Computed values

WC gives the (001) facet of CaInF6 (calcium indium fluoride) (space group Fm-3m) (17.2 Å film) a WF of 9.65 eV.
r2SCAN meta-GGA gives the (100) surface of LaPtGa3 (space group I4mm) (10.8 Å film) a WF of 4.05 eV.
GGA-PBEsol gives the (100) facet of Ba-Sr-Pd compound BaSr2Pd2 (space group Cmc21) (4.5 Å film) a WF of 2.14 eV.
r2SCAN meta-GGA predicts that the (100) facet of CaCo2P2 (calcium cobalt phosphide) (space group P4/nmm) (7.7 Å film) has a WF of 3.91 eV.
rVV10 gives a freestanding sheet of Ti2Sn3S6Se4 (space group C2/m) (1 layer) a WF of 6.06 eV.
r2SCAN meta-GGA gives the (110) facet of Ti-Nb compound TiNb (space group I4/mmm) (8.2 Å film) a WF of 3.45 eV.
WC predicts that the (0001) facet of Ag-Sn compound Ag3Sn (space group P63/mmc) (4.7 Å film) has a WF of 4.38 eV.
r2SCAN+rVV10 predicts that the (10-10) surface of PtNi3 (space group R-3m) (4.5 Å film) has a WF of 4.87 eV.
r2SCAN+SOC gives the (110) facet of La-Hf-Rh compound LaHfRh2 (space group P4/mmm) (4.6 Å film) a WF of 3.24 eV.
sX-LDA predicts that the (110) facet of Ca-Mg-Au compound Ca2MgAu (space group P4/mmm) (7.6 Å film) has a WF of 2.96 eV.
DFT-LDA gives the (100) facet of Ti-Ir compound TiIr2 (space group Cmmm) (7.7 Å film) a WF of 4.48 eV.
vdW-DF2 predicts that the (100) facet of Mg4NiO5 (magnesium nickel oxide) (space group C2/m) (4.3 Å film) has a WF of 4.62 eV.
BEEF-vdW predicts that a film with its surfaces parallel to the (001) planes of Mg-Y-Cu compound Mg4Y3Cu2 (about 8 Å thick (on the ordered crystal's own axes), with Sc for the outermost Y) has a WF of 3.43 eV.
GGA-PBEsol gives the (10-10) facet of Sr-Pd-In compound SrPd2In (space group P63/mmc) (7.9 Å film) a WF of 3.37 eV.
GGA-PBEsol predicts that the (10-10) facet of Pd-Ni-Sn compound PdNiSn2 (space group P-3m1) (13.9 Å film) has a WF of 4.24 eV.
DFT-LDA gives the (100) facet of NiSbAs (space group Pmn21) (9.3 Å film) a WF of 4.81 eV.